When the (010) surface of TiTaSiGe (Cm) (3.6 Å film) is calculated with DFT-PBEsol, the work function is 3.88 eV. When the (10-10) surface of PdCo2 (P63/mmc) (7.2 Å film) is calculated with DFT-PBE, the work function is 4.43 eV. When the Al<sub>6</sub>SbP<sub>2</sub>As<sub>3</sub> (10-10) surface (P31m, No. 157) (12.0 Å thick film) is calculated with DFT-PBE, the ionization energy is 5.35 eV. We ran DFT-r2SCAN on Cs<sub>2</sub>SnGeBr<sub>3</sub>Cl<sub>3</sub> (Pmmm, No. 47) (remark: doubtful: it includes the strain energy of another functional's geometry) and found that its formation energy is -1.48 eV/atom. We ran PBE+D3(BJ) on CoNiO<sub>4</sub> (P2/m, No. 10) and found that its lattice constant a is 4.384 Å, its lattice constant b is 2.814 Å, its lattice constant c is 4.876 Å, its density is 5.013 g/cm³, its mean distance to the nearest neighbour is 1.871 Å and its β of the conventional cell is 90.11 °. We ran DFT (LDA) on KNaTe (F-43m, No. 216) and found that its energy of mixing from K2Te and Na2Te in the Fm-3m structure is 36.76 meV/atom. We ran DFT-PBE on a Mn dopant on a Ni site (Mn<sub>Ni</sub>) in YNi<sub>2</sub>B<sub>2</sub>C (yttrium nickel borocarbide) (I4/mmm, No. 139) (Mn doping level: 25%) and found that its lattice constant a is 3.543 Å, its lattice constant c is 10.57 Å, its mean distance from the doped site to its 4 nearest neighbours is 2.080 Å and its change in volume per atom is 1.478 %. We ran PET-OMat-S (machine-learned potential) on a Cd dopant on a Cu site (Cd<sub>Cu</sub>) in Mg<sub>2</sub>AgCuSb<sub>2</sub> (R3m, No. 160) (1 in every 4 substituted) and found that its substitution energy is 0.83 eV. We ran GFN1-xTB (tight binding) on In<sub>2</sub>Ga<sub>6</sub>As<sub>6</sub>BiP (Imm2, No. 44) and found that its volume is 25.7 Å³/atom. When the Al<sub>5</sub>PAs<sub>3</sub>Sb (010) surface (Imm2, No. 44) (6.1 Å thick film) is calculated with DFT-HSE06, the calculated smallest direct gap is 0.881 eV. When a neutral N interstitial (N<sub>i</sub>) in delta′-niobium(III) nitride (P6<sub>3</sub>/mmc, No. 194) (36-atom supercell) is calculated with DFT-PBEsol, the density of states within about 0.4 eV of the Fermi level is 0.208 states/eV per atom. We ran DFT-PBE on an O dopant on a N site (O<sub>N</sub>) in ScHfCN (R3m, No. 160) (O doping level: 25%) and found that its lattice constant a is 3.250 Å, its lattice constant c is 15.93 Å, its mean distance from the doped site to its 6 nearest neighbours is 2.333 Å and its change in volume per atom is -0.086 %.